Computed values

At the rev-vdW-DF2//r²SCAN+rVV10 level, the reaction Ru(tmm)(CO)3 → C7H5O3Ru* + H* (by C-H scission; Ru(tmm)(CO)3 = tricarbonyl(trimethylenemethane)ruthenium) at a full inhibitor layer of trimethoxy(propyl)silane (bound by Si(nPr)(OMe)3 → SiC6H15O3* + ½ H2; 1.9 per nm²) on clean (0001) surface of ruthenium (1.57 nm² cell) (remark: not checked against measurements; an unconfirmed saddle; the inhibitors move aside, over an unknown barrier) shows a transition-state energy (relative to the separated reactants) of 0.43 eV, an activation barrier (from the adsorbed state) of 0.84 eV and a shift of the transition-state energy by the inhibitor (inhibited less uninhibited surface, each at its best site) of 3.46 eV.

According to HSE06-D3(BJ)//r²SCAN+rVV10, the reaction O-H* + Hf(OiPr)4 → O-Hf(OiPr)3* + iPrOH (Hf(OiPr)4 = tetraisopropoxohafnium) at a full inhibitor layer of bis(dimethylamino)dimethylsilane (bound by SiMe2(NMe2)2 + H* → SiC4H12N* + C2H7N; 2.1 per nm²) on amorphous SiO2 with 4.1 OH per nm² (1.45 nm² cell) (remark: not checked against measurements; one patch of a glass that a learned potential made; the slab has a lower form) has a reaction energy (from the separated reactants to the adsorbed products) of -0.75 eV.

According to LAK on r²SCAN geometries, an O atom (bonded to 2 In and 1 Ga; 3.71 Å from the defect) at interstitial H (charge +1; as a hydroxyl; nearest metals Zn at 2.2 Å, Ga at 2.4 Å, Zn at 2.6 Å, Zn at 2.7 Å and In at 2.7 Å) in amorphous phase of InGaZnO4 (270 K/ps quench) (remark: such values missed their lab check; a learned potential made the glass) has a quadrupole coupling C_Q of ¹⁷O of 4.55 MHz.

According to RPBE ΔSCF on r²SCAN+rVV10 geometries, an As atom (bonded to 3 H, and to Ni of the surface) of intact adsorbed AsH3 on clean NiSi(010) surface (indexed in Pnma with b as the shortest axis) (coverage 0.89 per nm²) (remark: not checked against measurements; the thin slab distorts; the surface is metastable, as it has a lower form; at best metastable, as a reacted form is lower) has a core-level As 3d5/2 binding-energy shift (relative to As bonded to 3 H in gaseous AsH3, after adding the adsorbate-free surface's work function) of -1.75 eV.